## appearance of O⁺ from gaseous SiO(OH)<sub>2</sub> under electron impact (co-products: Si(OH)<sub>2</sub> + 2 e⁻)
CCSD(T)//ωB97X-D3(BJ) results
remark: not checked against measurements
thermochemical threshold energy at 0 K: 19.22 eV

## InGaZnO4 (space group P2/m), Al on Zn's site next to interstitial O, with its cations ordered, in its lowest form at each charge
HSE06 results
remark: not checked against measurements
change in formation energy at a hydrostatic volume change of -1.5% (charge -1, Fermi level at the valence band top): 75 meV
change in formation energy at a hydrostatic volume change of +1.5% (charge -1, Fermi level at the valence band top): -91 meV
change in formation energy at -2% biaxial strain in the (001) plane (charge -1, Fermi level at the valence band top): 494 meV
change in formation energy at +2% biaxial strain in the (001) plane (charge -1, Fermi level at the valence band top): -522 meV
change in formation energy at -1% strain under uniaxial stress along [100] (charge -1, Fermi level at the valence band top): 73 meV

## bixbyite Y<sub>2</sub>O<sub>3</sub> exposing an adsorbate-free (111) plane, O atom (in C2H3O2; bonded to C, and to Y of the surface) of reacted acetic acid (split into C2H3O2 (on Y) and H (on O)), coverage 0.52 per nm²
r2SCAN+rVV10 results
remark: other products may be lower
bond length O-C: 1.25 Å
bond length O-Y (to the surface): 2.37 Å
height above the adsorbate-free surface's top heavy atom: 1.1 Å

## single Ir atom on unsupported 1H-phase TaS<sub>2</sub> monolayer with one substitutional O at an upper-face S site, at the transition state for passing through
rev-vdW-DF2 results
height above the sheet's mid-plane: 1.01 Å
Bader charge of Ir: -0.13 e
Hirshfeld moment of Ir: 0.00 μB
net spin moment: 0 μB
shortest Ir-S distance: 2.28 Å
shortest Ir-Ta distance: 2.53 Å

## the gas-phase dissociation La(NH2)3 → La(NH2)2 + NH2
CCSD(T)//ωB97X-D3(BJ) results
remark: not checked against measurements
bond dissociation energy at 0 K: 3.99 eV

## reaction Rh(C2H4)2(acac)(g) + 19/4 O2(g) → Rh(s) + 2 C2H4(g) + 3 CO2(g) + 2 CO(g) + 7/2 H2O(g), acac: acetylacetonate
CCSD(T) with measured sublimation enthalpies results
reaction enthalpy at 298 K: -19.84 eV

## amorphous In<sub>2</sub>O<sub>3</sub>, O atom (bonded to 3 In; 2.88 Å from the defect) at interstitial H (charge -1; as a hydroxyl; nearest metals In at 2.6 Å, In at 2.7 Å, In at 2.8 Å, In at 2.8 Å and In at 3.1 Å)
r2SCAN results
remark: such values missed their lab check; a learned potential made the glass; it may ionize in a larger cell; metals trap two of the electrons, and in HSE06 such forms are almost never as stable as charge +1; includes a lasting rearrangement of the glass
quadrupole coupling C_Q of ¹⁷O: 5.37 MHz
field-gradient asymmetry η: 0.15

## AlP (space group F-43m, #216), P-site As at the (111) ISF, charge 0
r2SCAN (VASP) results
relaxation volume (far from the fault): 4.4 Å³

## Langmuir–Hinshelwood step acac(a) + CH<sub>3</sub>OH(a) → Hacac(a) + CH<sub>3</sub>O(a) over Ir(111), Hacac: acetylacetone (enol), acac: acetylacetonate
rev-vdW-DF2 results
O-H distance in the transition state (breaking bond): 1.30 Å
O-H distance in the transition state (forming bond): 1.16 Å
magnitude of the transition state's imaginary frequency (rigid slab): 517 cm-1
net Bader charge on the adsorbate in the transition state: -0.69 e
zero-point correction to the forward barrier: -0.10 eV

## e + MnBr(CO)<sub>4</sub> → CO + MnBr(CO)<sub>3</sub>+ + 2e (dissociative ionization, gas phase)
PBE0-D3(BJ)//ωB97X-D3(BJ) results
remark: not checked against measurements
thermochemical threshold energy at 0 K: 8.30 eV

## cyclo[CCHCH(O)CHCHCH](ads) → CHCCHCHCHCHO(ads) on Ru(0001)
harmonic transition-state theory on rev-vdW-DF2 results
remark: this method missed its lab check on barriers
log10 of the forward rate constant in s⁻¹ (200 °C): 5.3
log10 of the forward rate constant in s⁻¹ (300 °C): 6.8
log10 of the forward rate constant in s⁻¹ (400 °C): 7.8
log10 of the backward rate constant in s⁻¹ (300 °C): -0.3

## V_O with SH added, near the amorphous Al<sub>2</sub>O<sub>3</sub>/amorphous InGaZnO<sub>4</sub> interface, 0.2 Å into the amorphous InGaZnO4 from interface 1
HISS results
remark: one site in one model; shallow levels aren't counted; the passivant doesn't stay bonded at the defect
stable charge with the Fermi level at the VBM of amorphous InGaZnO4: 4 e
stable charge with the Fermi level at the CBM of amorphous InGaZnO4: 1 e